Simulation summary

formula	system	theory	remark	result
amorphous HfO2 surface at a coverage of 6.7 F atoms per nm²	Cl atom (in Cl5Si2; bonded to Si, and to Hf of the surface) of reacted Si2Cl6 (split into Cl5FSi2 (with F from the slab, on Hf) and Cl (on Hf)), coverage = 0.84/nm2	HSE06 ΔSCF on r2SCAN+rVV10 geometries	not checked against measurements; one small patch, and a learned potential made the glass; the surface is metastable, as it has a lower form; other products may be lower	Cl 2p3/2 core-level shift (CLS) from the line of Cl bound to Si in gas-phase Si2Cl6 0.07 eV
hydroxylated wurtzite ZnO(10-10) with 3.0 terminal OH, 3.0 bridging OH and 3.0 H2O per nm²	Cl atom (in Cl3Zr; bonded to Zr; accepting an H bond from O; one of 3 alike) of the adsorbed product of the step O-H* + ZrCl4 → O-ZrCl3* + HCl, coverage = 0.75/nm2	r2SCAN ΔSCF on r2SCAN+rVV10 geometries	not checked against measurements; the product may have lower forms	Cl 2p3/2 core-level shift (CLS) from the line of Cl bound to Zr in gas-phase ZrCl4 -2.98 eV; Cl 2p3/2 CLS in the initial-state approximation, relative to Cl bonded to Zr in isolated ZrCl4 molecules -1.84 eV; screening contribution to the Cl 2p3/2 binding energy shift with respect to Cl bound to Zr in gaseous ZrCl4 -1.14 eV
clean (10-10) surface of AlN	Cl atom (in Cl4Ta; bonded to Ta, and to Al of the surface; one of 3 alike) of reacted TaCl5 (split into Cl4Ta (on Al and N) and Cl (on Al)), coverage = 1.08/nm2	HSE06 ΔSCF on r2SCAN+rVV10 geometries	not checked against measurements; other products may be lower	ΔBE Cl 2p3/2 vs. gaseous TaCl5 reference averaged over 5 Cl atoms bonded to Ta -1.44 eV
Rh(111) (clean surface)	Cl atom (in Cl3MoO; bonded to Mo, and to Rh of the surface; one of 2 alike) of the adsorbed product of the step MoOCl4 → MoOCl3* + Cl*, coverage = 1.01/nm2	RPBE ΔSCF on r2SCAN+rVV10 geometries	not checked against measurements; the product may have lower forms	ΔBE(Cl 2p3/2) vs. Cl bonded to Mo in MoOCl4(g) (adsorbate-free surface work function Φ added) -2.23 eV
(2×1)-reconstructed Si(100) surface with one Si–OH and one Si–H per dimer, all Si–OH on the same side of the row	Cl atom (in Cl3Ge; bonded to Ge; accepting an H bond from O; one of 3 alike) of reacted GeCl4 (split into Cl3Ge (on Si) and Cl (on Si)), coverage = 0.85/nm2	HSE06 ΔSCF on r2SCAN+rVV10 geometries	not checked against measurements; the surface is metastable, as it has a lower form; includes a rearrangement of the slab; other products may be lower	Cl 2p3/2 core-level shift (CLS) from the line of Cl bound to Ge in gas-phase GeCl4 -2.76 eV
Pt(111) (clean surface)	Cl atom (in Cl3W; bonded to W; one of 3 alike) of the adsorbed product of the step WCl4* → WCl3* + Cl* (earlier: WCl5 dissociates at its bond to Cl), coverage = 0.94/nm2	r2SCAN ΔSCF on r2SCAN+rVV10 geometries	not checked against measurements; the program warned about the relaxation's electronic state; the product may have lower forms	ΔBE(Cl 2p3/2) vs. Cl bonded to H in HCl(g) (adsorbate-free surface work function Φ added) -3.37 eV; Cl 2p3/2 BE shift, initial-state part (adsorbate-free surface WF added, reference: Cl bonded to H in gas-phase HCl) 0.88 eV; electronic relaxation part of the work-function-corrected chlorine 2p3/2 XPS shift vs. Cl attached to H in HCl vapour (Φ of the adsorbate-free surface added) -4.25 eV
pristine α-Al2O3(0001)	Cl atom (bonded to P; one of 3 alike) of intact adsorbed PCl3, coverage = 0.73/nm2	HSE06 ΔSCF on r2SCAN+rVV10 geometries	not checked against measurements; at best metastable, as a reacted form is lower; less sure, as electrons probably drifted into a level that the hole pulls down	Cl 2p3/2 core-level shift (CLS) from the line of Cl bound to P in gas-phase PCl3 -0.01 eV
hydroxylated anatase TiO2(001) surface (4.7 terminal OH/nm²)	Cl atom (bonded to Si) of intact adsorbed SiHCl3, coverage = 0.78/nm2	PBEsol ΔSCF on r2SCAN+rVV10 geometries	not checked against measurements; the real surface's full reconstruction is left out	Cl 2p3/2 core-level shift (CLS) from the line of Cl bound to Si in gas-phase SiHCl3 -1.52 eV
Mo(110)-(2×1)-O (θ = 1/2, 3-fold hollow sites)	Cl atom (bonded to W, and to 3 Mo of the surface) of intact adsorbed WCl5, coverage = 0.89/nm2	PBEsol ΔSCF on r2SCAN+rVV10 geometries	not checked against measurements; partly dissociated, with a bond stretched by over 18%; at best metastable, as a reacted form is lower	ΔBE(Cl 2p3/2) vs. Cl bonded to H in HCl(g) (adsorbate-free surface work function Φ added) -3.00 eV